compound  symmetry  case  functional  remark  result
Sc5SnTe5  C2/m  -  BEEF-vdW  -  electronic DOS in a window of about ±0.4 eV centered on the Fermi energy 0.340 states/eV per atom
ScPt7  Fm-3m  neutral Sc-on-Pt antisite (next to 12 Pt), 32-atom cell  HISS  -  electronic DOS in a window of about ±0.4 eV centered on the Fermi energy 0.663 states/eV per atom
monoclinic CeY3Rh4P4  C2  -  r2SCAN  -  electronic DOS in a window of about ±0.4 eV centered on the Fermi energy 0.850 states/eV per atom; alloy formation enthalpy from the I41md parent compounds YRhP and CeRhP 1.016 meV atom⁻¹
tetragonal MgAu5Al  P4/mmm  -  PBEsol  -  electronic DOS in a window of about ±0.4 eV centered on the Fermi energy 0.289 states/eV per atom
tetragonal Sc2Zn2Sn  P4/mbm  neutral Sc vacancy defect (Vac_{Sc}), supercell size: 30 atoms  HSE06  -  electronic DOS in a window of about ±0.4 eV centered on the Fermi energy 0.410 states/eV per atom
Ga3Al5N7As  Cm  neutral N vacancy (site 1 of 7), 32-atom cell  v2-sregTM  -  electronic DOS in a window of about ±0.4 eV centered on the Fermi energy 0.101 states/eV per atom
cubic TiNiCuZn  F-43m  -  PBEsol  -  electronic DOS in a window of about ±0.4 eV centered on the Fermi energy 0.707 states/eV per atom
monoclinic La6Rh10Pt2Ga3As9  C2  short dopant–dopant distance  HSE06  -  electronic DOS in a window of about ±0.4 eV centered on the Fermi energy 0.451 states/eV per atom
tetragonal Ba3Mg2Zn  P4/mmm  -  r²SCAN+D3(BJ)-ATM  -  electronic DOS in a window of about ±0.4 eV centered on the Fermi energy 0.873 states/eV per atom
tetragonal TaNbRu6  I4/mmm  Hf replacing Ta (Hf_{Ta}), 1/4 substitution  r2SCAN  -  electronic DOS in a window of about ±0.4 eV centered on the Fermi energy 1.099 states/eV per atom
orthorhombic Ru2PtAl3  Cmmm  Cd replacing Al (Cd_{Al}) (14-fold site), 1/12 substitution  r2SCAN  -  electronic DOS in a window of about ±0.4 eV centered on the Fermi energy 0.411 states/eV per atom
monoclinic CaLa2SnN  P2/m  -  r2SCAN  -  electronic DOS in a window of about ±0.4 eV centered on the Fermi energy 0.452 states/eV per atom
tetragonal Ti5Al11  P4mm  -  SCAN  -  electronic DOS in a window of about ±0.4 eV centered on the Fermi energy 0.426 states/eV per atom
Sc6SiSe3S2  C2/m  Ti substituting for Sc (site 2 of 2), 1 in 18  PBEsol  -  electronic DOS in a window of about ±0.4 eV centered on the Fermi energy 0.458 states/eV per atom
Nb2WAlC2  P63mc  -  HSE06  -  electronic DOS in a window of about ±0.4 eV centered on the Fermi energy 0.323 states/eV per atom
Mn2FePd3Ni6  Amm2  neutral Ni vacancy (next to 2 Fe, 2 Mn, 4 Ni and 4 Pd), 24-atom cell  HSE06  -  electronic DOS in a window of about ±0.4 eV centered on the Fermi energy 0.293 states/eV per atom; spin polarisation in the vicinity of the Fermi level -20.52 %; total spin magnetic moment of the cell 33.77 μ_B; largest atomic spin magnetic moment 4.198 μ_B
tetragonal CaIrSn3  I4mm  neutral Ir-on-Ca antisite (Ir_{Ca}), supercell size: 25 atoms  r²SCAN+SOC  -  electronic DOS in a window of about ±0.4 eV centered on the Fermi energy 0.419 states/eV per atom
trigonal Hf4In2BN  P-3m1  Se replacing B (Se_{B}), 1/4 substitution  r²SCAN+SOC  -  electronic DOS in a window of about ±0.4 eV centered on the Fermi energy 0.350 states/eV per atom
Nb4WGe3  C2/c  neutral W vacancy, 32-atom cell  PBEsol  -  electronic DOS in a window of about ±0.4 eV centered on the Fermi energy 0.598 states/eV per atom
trigonal La2Pd3NiGa2  P3m1  -  HISS  -  electronic DOS in a window of about ±0.4 eV centered on the Fermi energy 0.451 states/eV per atom
triclinic Sc5SbTe5  P-1  neutral Te vacancy defect (Vac_{Te}) (site 3 of 3), supercell size: 33 atoms  r2SCAN  -  electronic DOS in a window of about ±0.4 eV centered on the Fermi energy 0.499 states/eV per atom
trigonal Hf5Se7Te3  P3m1  neutral Te vacancy defect (Vac_{Te}) (site 3 of 3), supercell size: 45 atoms  HISS  -  electronic DOS in a window of about ±0.4 eV centered on the Fermi energy 0.236 states/eV per atom
rhombohedral Hf6TiC7  R-3m  -  PBEsol  doubtful: it relaxed to a cell whose proportions differ from the given one's by over 8%  electronic DOS in a window of about ±0.4 eV centered on the Fermi energy 0.153 states/eV per atom
trigonal Ti2Mo2SSe7  P3m1  neutral Ti vacancy defect (Vac_{Ti}) (site 1 of 2), supercell size: 36 atoms  GFN1-xTB (tight binding)  doubtful: the cells may differ in a second way, such as a distortion that only some of them made, so their differences needn't come from the stated change  electronic DOS in a window of about ±0.4 eV centered on the Fermi energy 0.606 states/eV per atom
trigonal PdPt2F9  P321  -  r2SCAN  -  electronic DOS in a window of about ±0.4 eV centered on the Fermi energy 0.413 states/eV per atom
hexagonal TaNb2CN2  P-6m2  O replacing N (O_{N}) (next to 3 Nb and 3 Ta), 1/16 substitution  HSE06  -  electronic DOS in a window of about ±0.4 eV centered on the Fermi energy 0.231 states/eV per atom
trigonal Co2AlSi2  P-3m1  Au replacing Co (Au_{Co}), 1/12 substitution  r2SCAN  -  electronic DOS in a window of about ±0.4 eV centered on the Fermi energy 0.243 states/eV per atom
orthorhombic V3C2  Cmcm  -  HISS  -  electronic DOS in a window of about ±0.4 eV centered on the Fermi energy 0.302 states/eV per atom
orthorhombic BaMg5Ga2  Immm  neutral Ba vacancy defect (Vac_{Ba}), supercell size: 32 atoms  vdW-DF-cx  -  electronic DOS in a window of about ±0.4 eV centered on the Fermi energy 0.431 states/eV per atom
triclinic Ir2RhS8  P-1  -  LDA  -  electronic DOS in a window of about ±0.4 eV centered on the Fermi energy 0.348 states/eV per atom
tetragonal Ba2PtZn3Ga4  P-4m2  neutral Ga vacancy defect (Vac_{Ga}) (site 2 of 3), supercell size: 30 atoms  r²SCAN+SOC  -  electronic DOS in a window of about ±0.4 eV centered on the Fermi energy 0.451 states/eV per atom
Ti4V3C3N4  R3m  Sn substituting for Ti (site 1 of 4), 25% Sn  BEEF-vdW  -  electronic DOS in a window of about ±0.4 eV centered on the Fermi energy 0.487 states/eV per atom